Computed values

HoCoSi2 (Cmcm)
functional: r2SCAN
holmium 5d occupation number per atom: 2.3
centre of gravity of the occupied Ho 5d states with respect to the Fermi energy: -2.98 eV
cobalt 3d occupation number per atom: 8.1
centre of gravity of the occupied Co 3d states with respect to the Fermi energy: -1.77 eV
silicon 3p occupation number per atom: 2.9
centre of gravity of the occupied Si 3p states with respect to the Fermi energy: -3.68 eV

Ba2Pt3RuO12 (R-3m)
functional: r2SCAN
barium 5p occupation number per atom: 5.9
centre of gravity of the occupied Ba 5p states with respect to the Fermi energy: -12.16 eV
platinum 5d occupation number per atom: 7.3
centre of gravity of the occupied Pt 5d states with respect to the Fermi energy: -4.49 eV
ruthenium 4d occupation number per atom: 5.4
centre of gravity of the occupied Ru 4d states with respect to the Fermi energy: -5.11 eV

C12H12Cl3NO2 (P-1)
functional: r2SCAN+rVV10
carbon 2p occupation number per atom: 2.6
band center ε_2p − E_VBM of occupied C states: -5.25 eV
hydrogen 1s occupation number per atom: 0.7
band center ε_1s − E_VBM of occupied H states: -4.98 eV
oxygen 2p occupation number per atom: 4.5
band center ε_2p − E_VBM of occupied O states: -3.86 eV

Zn2Sn3O8 (C2/m)
functional: r2SCAN
oxygen 2p occupation number per atom: 5.1
band center ε_2p − E_VBM of occupied O states: -2.46 eV